TiO2 (space group P42/nmc) by DFT-PBEsol -> me* 0.70 m0 [experimental value: TiO2 (anatase, I41/amd): electron mass = 1 m_e (approximate)]